LaTi<sub>2</sub>Pd<sub>2</sub>(201) surface (space group C2/m) / r2SCAN / vacuum work function: 3.5 eV
ordered Zr<sub>0.75</sub>Ti<sub>0.25</sub>Fe<sub>2</sub>(01-12) surface (space group R3m) / r2SCAN / E<sub>surf</sub>: 2.5 J m⁻²
Hf<sub>3</sub>SiC (space group Cmcm) / r2SCAN / formation energy from the elements: -0.9 eV per atom
antifluorite rubidium(I) oxide(111) surface / r2SCAN / ionization energy: 1.7 eV
Ca2YBiO6 (space group R3) / r2SCAN / bulk modulus: 128 GPa
ScMnPt<sub>2</sub> (space group P4/mmm) / r2SCAN / bulk modulus: 164 GPa
Ag<sub>2</sub>Au<sub>2</sub>In(10-1) surface (space group C2/m) / r2SCAN / vacuum work function: 4.3 eV
D03-ordered triiron aluminide / r2SCAN (remark: not an altermagnet) / degree of spin polarisation of a current flowing in the best direction: 0.00 % / largest altermagnetic band splitting: 0.00 eV / mean altermagnetic band splitting: 0.000 eV
KCuSe2 (space group Pmmm) / r2SCAN+rVV10 / net magnetization: 0.0 μ_B/atom
Y<sub>3</sub>Ni<sub>3</sub>Ga<sub>8</sub> (space group Cm) / r2SCAN / bulk modulus: 96 GPa
NiGaSn (space group F-43m) / r2SCAN / volume: 17 Å³/atom
SbAsTeSe<sub>2</sub> (space group R3m) / HSE06 / computed E<sub>g</sub>: 0.7 eV